{"formula": "MoCoSi4", "sg": "R-3m", "case": "at 10 GPa", "xc": "revTPSS", "DOS near EF (about ±0.2 eV) [states/eV per atom]": 0.358}
{"formula": "B3Al4NAs6", "sg": "R3m", "xc": "r2SCAN", "average electron effective mass [m0]": 0.24}
{"formula": "YReOs2Si2 (yttrium rhenium osmium silicide)", "sg": "Cmmm", "case": "at p = 4.5 GPa", "xc": "r²SCAN+rVV10", "DOS near EF (about ±0.2 eV) [states/eV per atom]": 0.640}
{"formula": "Pb3Sn2ZnS6 (lead tin zinc sulfide)", "sg": "P4mm", "xc": "r2SCAN", "calculated lowest direct bandgap [eV]": 0.474}